Simulation summary

When Mg_5 on clean rutile TiO₂(110) (lowest-energy structure found, unreacted with the surface) is calculated with r²SCAN+rVV10 (remark: this method missed its lab check; a larger cell may hold a lower, longer shape; depends on the slab's thickness), the average adatom–adatom binding energy per atom of the cluster, isolated-adatom reference (positive = attractive) is -0.21 eV, the energy required to detach a single atom from the cluster onto the bare surface as an isolated adatom is -0.57 eV, the energy per metal atom referenced to the bulk phase of the metal is -0.44 eV, the E_b/n relative to isolated gas-phase atoms (positive = bound) is 2.26 eV and the dissociation energy into adsorbed 3-atom and 2-atom clusters is -1.12 eV.
We ran rev-vdW-DF2 on a cluster of 4 ruthenium atoms on a silanized, (101)-oriented α-cristobalite SiO₂ substrate with 2.4 trimethylsilyloxy and 2.4 OH groups per square nanometre (lowest-energy structure found, unreacted with the surface) (remark: the same calculation in r2SCAN+rVV10 missed its lab check; may include a change of the surface itself; an atom lies within the surface; rests on an intact structure that is metastable against reacting with the surface; the flat form isn't level) and found that its average adatom–adatom binding energy per atom of the cluster, isolated-adatom reference (positive = attractive) is 2.57 eV, its energy required to detach a single atom from the cluster onto the bare surface as an isolated adatom is 4.05 eV and its dissociation energy into adsorbed 2-atom and 2-atom clusters is 4.95 eV.
When a 2-atom Au nanocluster on a single-layer 1T-PtSe₂ nanosheet (lowest-energy structure found, unreacted with the surface) is calculated with HSE06+D3(BJ)//r²SCAN+rVV10 (remark: the same calculation in r2SCAN+rVV10 missed its lab check), the average adatom–adatom binding energy per atom of the cluster, isolated-adatom reference (positive = attractive) is 0.50 eV, the energy required to detach a single atom from the cluster onto the bare surface as an isolated adatom is 1.00 eV and the E_b/n relative to isolated gas-phase atoms (positive = bound) is 1.89 eV.
When Pt_5 cluster on monolayer MoSe₂ (lowest-energy structure found, unreacted with the surface) is calculated with PBEsol (remark: the same calculation in r2SCAN+rVV10 missed its lab check), the average adatom–adatom binding energy per atom of the cluster, isolated-adatom reference (positive = attractive) is 0.82 eV, the energy required to detach a single atom from the cluster onto the bare surface as an isolated adatom is 1.14 eV, the energy per metal atom referenced to the bulk phase of the metal is 2.17 eV and the dissociation energy into adsorbed 3-atom and 2-atom clusters is 2.52 eV.
When a 2-atom Mo nanocluster on the Si(100)-(2×1) surface whose dimer atoms are each terminated by one H (lowest-energy configuration found, surface reaction allowed) is calculated with r²SCAN+rVV10 (remark: this method missed its lab check; an atom lies within the surface; the lowest form lies wholly beneath the top layer; it reacts with the surface, and a lower structure may well be missing), the average adatom–adatom binding energy per atom of the cluster, isolated-adatom reference (positive = attractive) is 0.11 eV, the energy per metal atom referenced to the bulk phase of the metal is 2.46 eV and the E_b/n relative to isolated gas-phase atoms (positive = bound) is 3.53 eV.
When Sb_5/F-TiN(111) (full F layer on the next N sites) (lowest-energy structure found, unreacted with the surface) is calculated with RPBE (remark: the same calculation in r2SCAN+rVV10 missed its lab check; rests on an intact structure that is metastable against reacting with the surface; an idealized termination), the average adatom–adatom binding energy per atom of the cluster, isolated-adatom reference (positive = attractive) is 1.96 eV and the energy required to detach a single atom from the cluster onto the bare surface as an isolated adatom is 1.32 eV.
We ran r²SCAN+rVV10 on a supported Mg_3 cluster on W(110) with a half-monolayer (2×1) adlayer of O in 3-fold hollows (lowest-energy configuration found, surface reaction allowed) (remark: this method missed its lab check; it reacts with the surface, and a lower structure may well be missing) and found that its average adatom–adatom binding energy per atom of the cluster, isolated-adatom reference (positive = attractive) is 0.34 eV, its energy per metal atom referenced to the bulk phase of the metal is -0.58 eV and its E_b/n relative to isolated gas-phase atoms (positive = bound) is 2.40 eV.
When a 3-atom Al cluster on the bare RuAl(110) surface (lowest-energy structure found, unreacted with the surface) is calculated with r²SCAN+rVV10 (remark: this method missed its lab check; the program warned about an electronic state; the slab's magnetism may be an artefact), the average adatom–adatom binding energy per atom of the cluster, isolated-adatom reference (positive = attractive) is 0.04 eV, the energy required to detach a single atom from the cluster onto the bare surface as an isolated adatom is 0.06 eV, the energy per metal atom referenced to the bulk phase of the metal is -0.84 eV and the E_b/n relative to isolated gas-phase atoms (positive = bound) is 4.58 eV.